r²SCAN+rVV10 run on TmCoI (No. 164) (remark: 4f moments left out) finished: net moment of a free layer = 16.5 μB per nm²